* Bi12TiO20 [I23]: r2SCAN bulk elastic modulus 61 GPa